1. aqueous [NbCl5(H2O)], octahedral, singlet: B3LYP-D4/C-PCM with no outer waters shortest bond distance d(Nb–Cl) 2.292 angstrom, largest niobium–chlorine bond distance 2.360 angstrom, d(Nb–OH2) 2.220 angstrom